{"compound": "Fe5Si", "space_group": "P-3m1", "method": "r2SCAN+rVV10", "elongation of the equilibrium shape": 1.01, "flatness of the equilibrium shape": 1, "mean surface energy of the equilibrium shape [J/m²]": 2.69, "formation energy of a 5 nm particle [eV per atom]": 0.070, "sphericity of the equilibrium shape": 0.97}
{"compound": "N6Ti5Zn", "space_group": "C2/m", "method": "r²SCAN", "net moment [μB per atom]": 0.00}
{"compound": "GeLiO5Ta", "space_group": "C2/c", "method": "HSE06", "theoretical band gap [eV]": 5.49}
{"compound": "ordered MgSiAs1.5P0.5", "space_group": "C2", "method": "r²SCAN", "remark": "no self-trapped carrier was found", "hole self-trapping energy [eV]": 0.00}
{"compound": "N2ScZr", "space_group": "R-3m", "method": "r²SCAN", "density [g/cm³]": 5.82, "energy above competing phases [meV/atom]": 11, "cohesive energy [eV/atom]": 6.92, "states at Fermi level [per eV per atom]": 0.24}
{"compound": "ottemannite S3Sn2", "method": "DD-RSH-CAM with spin-orbit coupling", "theoretical excess of the least direct gap over the band gap by DD-RSH-CAM [eV]": 0.06}
{"compound": "LaNi3Zn2", "space_group": "P6/mmm", "method": "r²SCAN", "shear modulus [GPa]": 57, "Young's modulus [GPa]": 148}
{"compound": "ordered Mg0.5Hg0.25Cd0.25S", "space_group": "I-42m", "method": "r2SCAN+rVV10", "density [g/cm³]": 4.28, "energy above competing phases [meV/atom]": 43, "cohesive energy [eV/atom]": 3.30}
{"compound": "OSiY", "space_group": "P4/nmm", "method": "PBEsol", "net moment [μB per atom]": 0.00}
{"compound": "La5Pb3", "space_group": "P6_3/mcm", "method": "LDA", "net moment [μB per atom]": 0.00}
{"compound": "O16Sn5Sr4Ti", "space_group": "Cm", "system": "carriers: electrons", "method": "HSE06", "least vertical distance from the electrons' band to the next, near its edge, in HSE06, up to 5 eV [eV]": 0.53}
{"compound": "CdO6Pb2Te(112) slab", "space_group": "P2_1/c", "method": "r2SCAN+rVV10", "remark": "perhaps lowered by a distortion", "surface energy [J/m²]": 0.90}